Computed values

Ta-site Au in amorphous TaB2 (average over sites) was studied in PBEsol on r2SCAN geometries (remark: not checked against measurements; a learned potential made the glass; some hops end in hardly any well; sites were chosen for an easy hop of the host's atom), where its activation barrier for a jump into an adjacent vacant Ta site equals 0.37 eV. Ta-site Sb in amorphous Ta75Si25 (average over sites) was studied in PBEsol on r2SCAN geometries (remark: not checked against measurements; a learned potential made the glass; some hops end in hardly any well; only 2 sites gave a value; sites were chosen for an easy hop of the host's atom), where its activation barrier for a jump into an adjacent vacant Ta site equals 0.46 eV and its activation energy offset from tantalum self-diffusion by vacancy hopping (migration energy difference minus vacancy binding energy) equals -0.23 eV.